DFT results

TiSi2 (Fddd), Os on Si's site; DFT (r2SCAN); Bader charge on Os: -1.31 e; Os site moment, m(Os): 0 Bohr magnetons; defect relaxation volume: 3.5 Å³; shortest Os-Si interatomic distance: 2.55 Å; shortest Os-Ti interatomic distance: 2.56 Å
tantalum heminitride (P-31m), diffusion of interstitial Os; DFT (r2SCAN); QTAIM (Bader) net atomic charge of Os at the saddle point: -1.39 e; magnetic moment of Os at the transition state: 0 Bohr magnetons; defect relaxation volume in the saddle-point configuration: 19.1 Å³; closest Os-Ta contact in the saddle-point configuration: 2.24 Å; closest Os-N contact in the saddle-point configuration: 2.79 Å
HfN (Fm-3m), Os migration by the vacancy mechanism, on N's site, paired with a vacancy of N; DFT (r2SCAN); QTAIM (Bader) net atomic charge of Os at the saddle point: -2.25 e; magnetic moment of Os at the transition state: 0 Bohr magnetons; defect relaxation volume in the saddle-point configuration: 25.3 Å³; closest Os-Hf contact in the saddle-point configuration: 2.42 Å